DFT results

Within r2SCAN meta-GGA, the monoclinic MnFeGe2 (101) surface (P21, No. 4) is found to have a work function of 4.60 eV. Within r2SCAN meta-GGA, the monoclinic Cu2Au5 (31-2) surface (C2/c, No. 15) is found to have a work function of 5.06 eV.